DFT results

amorphous oxide with a metal composition of In:Ga:Zn = 5:1:3, O atom (bonded to 1 In and 2 Ga; to 1 In, 2 Ga and 1 Zn without the defect; 2.67 Å from the defect) at an O vacancy (charge +2; the missing O was bonded to 3 In and 1 Zn; nearest metals In at 2.3 Å, In at 2.3 Å, Zn at 2.6 Å, In at 2.6 Å and In at 3.7 Å) / r²SCAN (remark: not checked against measurements; a learned potential made the glass; without the cell's charged background, about 0.2 eV higher per unit of positive charge; with the core hole its sign may differ) / ΔE_B(O 1s, initial state) with respect to the pristine-film O average 0.72 eV / ΔE_B(O 1s, initial state) with respect to the same site in the defect-free cell -0.04 eV